First-principles data

At the r2SCAN+rVV10 level, the band of the C-C stretch of CH3 bonded to C (mixed with the N-C stretch of CH3 bonded to N; the higher in wavenumber of 2 such; 2 modes per cell) at the reacting site after the step N-H* + Hf(NEtMe)4 → N-Hf(NEtMe)3* + HNEtMe on SiO2(101) (α-cristobalite, 4.9 NH2/nm²) (1.6 nm² per periodic cell) (remark: such values missed their lab check in r2SCAN+rVV10; one of several forms of this termination; the product may have lower forms) shows a harmonic wavenumber of the lowest mode in the band of 1007 1/cm, a highest harmonic frequency in the band of 1041 1/cm, a harmonic vibrational frequency for an electric field normal to the surface of 1033 1/cm and an IR frequency in the harmonic approximation, with the E-field along the surface of 1020 1/cm.